Computed values

## Ga3AlP2Sb2 (space group Cmm2), +4.5% uniaxial strain along [001], other dimensions held
BLYP results
E_strained − E_unstrained: 13.55 meV/atom
axial stress under uniaxial loading (tensile positive): 3.477 GPa

## body-centered cubic sodium, (111) in-plane biaxial strain of -2.25%
r2SCAN+D3(BJ)-ATM results
remark: doubtful: the k-mesh, or the interpolation on it, may be too coarse
E_strained − E_unstrained: 1.697 meV/atom

## rhombohedral InGeSbSe₄ (space group R3m, #160), sheared by +4.5% between the [112̄0] and [0001] axes
r2SCAN+rVV10 results
E_strained − E_unstrained: 2.640 meV/atom
shear stress: 0.734 GPa

## monoclinic Sc₃YO₈ (space group Cm, #8), (010) in-plane biaxial strain of +1.6%
SevenNet-l3i5 (machine-learned potential) results
E_strained − E_unstrained: 4.249 meV/atom
mean biaxial stress (tension positive): 3.725 GPa

## rhombohedral ordered In₀.₂Ga₀.₆Al₀.₂Sb (space group R3m, #160), (0001) in-plane biaxial strain of +1%
GAM results
E_strained − E_unstrained: 1.565 meV/atom
mean biaxial stress (tension positive): 0.861 GPa

## CdHg3O4 (space group Pm), -2% biaxial strain in the (010) plane
rVV10 results
E_strained − E_unstrained: 6.015 meV/atom
mean biaxial stress (tension positive): -3.169 GPa

## orthorhombic BiGaO₄ (space group Cmmm, #65), sheared by +4.5% between the [100] and [001] axes
GGA-PBEsol results
E_strained − E_unstrained: 4.322 meV/atom
shear stress: 2.594 GPa

## CMo2 (space group P-3m1), +1.5% biaxial strain in the (10-10) plane, other dimensions held
PET-OMAD-S (machine-learned potential) results
E_strained − E_unstrained: 9.977 meV/atom
mean biaxial stress (tension positive): 8.401 GPa

## trigonal ordered ZnS₀.₅Se₀.₅ (space group P3m1, #156), uniaxial [0001] strain of +2.25%
Stillinger-Weber (force field) results
E_strained − E_unstrained: 3.780 meV/atom
axial stress under uniaxial loading (tensile positive): 2.413 GPa

## tetragonal Al₂GaN₃ (space group I4/mmm, #139), under biaxial strain of +1.6% in the (001) plane, other dimensions fixed
LDA results
E_strained − E_unstrained: 7.900 meV/atom
mean biaxial stress (tension positive): 8.829 GPa

## orthorhombic BaAsF (space group Cmcm, #63), (001) in-plane biaxial strain of -1%
PET-MAD-S 1.6 (machine-learned potential) results
E_strained − E_unstrained: 1.455 meV/atom
mean biaxial stress (tension positive): -1.007 GPa

## tetragonal Al₂Co₃V (space group P4/mmm, #123), uniaxial [001] strain of +2.4%
PET-OMat-S (machine-learned potential) results
E_strained − E_unstrained: 2.242 meV/atom
axial stress under uniaxial loading (tensile positive): 1.975 GPa

## hexagonal CuS (copper(II) sulfide) (space group P6₃mc, #186), (0001) in-plane biaxial strain of -1.2%
PET-OMat-S (machine-learned potential) results
E_strained − E_unstrained: 1.656 meV/atom
mean biaxial stress (tension positive): -1.240 GPa

## zinc-blende gallium arsenide (space group F4̄3m, #216), uniaxial [001] strain of +1.5%
WC results
E_strained − E_unstrained: 1.245 meV/atom
axial stress under uniaxial loading (tensile positive): 1.179 GPa

## monoclinic BiSbAlS₄Br (space group Cm, #8), (001) in-plane biaxial strain of -2.4%
r2SCAN+D3(BJ)-ATM results
E_strained − E_unstrained: 8.089 meV/atom
mean biaxial stress (tension positive): -2.299 GPa

## MnP-type nickel monosilicide (space group Pnma, #62), uniaxial [001] strain of -1%
PET-OMAD-S (machine-learned potential) results
E_strained − E_unstrained: 0.333 meV/atom
axial stress under uniaxial loading (tensile positive): -0.927 GPa

## tetragonal ordered CdSn₀.₅Si₀.₅P₂ (space group I4̄, #82), under biaxial strain of +2.4% in the (110) plane, other dimensions fixed
r²SCAN results
E_strained − E_unstrained: 13.65 meV/atom
mean biaxial stress (tension positive): 3.704 GPa

## triclinic Hg₅CdS₂Se₄ (space group P1, #1), (001) in-plane biaxial strain of -1%
GGA-PBEsol results
E_strained − E_unstrained: 1.319 meV/atom
mean biaxial stress (tension positive): -0.771 GPa

## trigonal Zn₃Be₃S₅Se (space group P3m1, #156), (0001) in-plane biaxial strain of -2%
GGA-PBEsol results
E_strained − E_unstrained: 7.532 meV/atom
mean biaxial stress (tension positive): -3.619 GPa

## hexagonal perovskite barium nickelate, under biaxial strain of +1.5% in the (101̄0) plane, other dimensions fixed
GGA-PBEsol results
E_strained − E_unstrained: 4.339 meV/atom
mean biaxial stress (tension positive): 3.460 GPa

## tetragonal strontium carbide, (110) in-plane biaxial strain of +2.4%
r²SCAN results
E_strained − E_unstrained: 9.248 meV/atom
mean biaxial stress (tension positive): 3.087 GPa

## cubic ordered Ge₀.₁₂₅Si₀.₈₇₅ (space group P4̄3m, #215), uniaxial [111] strain of -1.2%
Tersoff (force field) results
E_strained − E_unstrained: 1.537 meV/atom
axial stress under uniaxial loading (tensile positive): -2.015 GPa

## monoclinic InNaK₂I₄ (space group P2/m, #10), uniaxial [010] strain of +1.5%
PET-OMAD-S (machine-learned potential) results
E_strained − E_unstrained: 0.321 meV/atom
axial stress under uniaxial loading (tensile positive): 0.170 GPa

## rhombohedral ZnLuPO (space group R3̄m, #166), uniaxial ε_[11̄00] = -2.4%, ε⊥ = 0
MACE-MPA-0 (machine-learned potential) results
E_strained − E_unstrained: 5.719 meV/atom
axial stress under uniaxial loading (tensile positive): -4.894 GPa

## rhombohedral Sc₄Ba₃O₉ (space group R3̄, #148), under biaxial strain of +4.5% in the (112̄0) plane, other dimensions fixed
GGA-PBEsol results
E_strained − E_unstrained: 50.72 meV/atom
mean biaxial stress (tension positive): 11.53 GPa

## orthorhombic Al₄NiRhRu₂ (space group Pmm2, #25), uniaxial [100] strain of -2%
r2SCAN+SOC results
E_strained − E_unstrained: 4.793 meV/atom
axial stress under uniaxial loading (tensile positive): -5.977 GPa

## wurtzite zinc sulfide (space group P6₃mc, #186), sheared by +2.25% between the [0001] and [11̄00] axes
GGA-PBEsol results
E_strained − E_unstrained: 0.869 meV/atom
shear stress: 0.643 GPa

## rhombohedral TlKI₂ (space group R3m, #160), uniaxial [112̄0] strain of +1.5%
WC results
E_strained − E_unstrained: 0.240 meV/atom
axial stress under uniaxial loading (tensile positive): 0.120 GPa

## AgHSe (space group Aem2), +3% biaxial strain in the (100) plane
LDA results
E_strained − E_unstrained: 3.248 meV/atom
mean biaxial stress (tension positive): 0.870 GPa

## HfO2 (space group P42/nmc), +4.5% uniaxial strain along [001]
MACE-MPA-0 (machine-learned potential) results
E_strained − E_unstrained: 15.19 meV/atom
axial stress under uniaxial loading (tensile positive): 8.792 GPa

## trigonal ordered In₀.₅Al₀.₅P (space group P3m1, #156), under biaxial strain of +3% in the (0001) plane, other dimensions fixed
LDA results
E_strained − E_unstrained: 21.87 meV/atom
mean biaxial stress (tension positive): 5.092 GPa

## rhombohedral zinc indium sulfide, (0001) in-plane biaxial strain of +1%
optB88-vdW+U results
E_strained − E_unstrained: 1.506 meV/atom
mean biaxial stress (tension positive): 1.119 GPa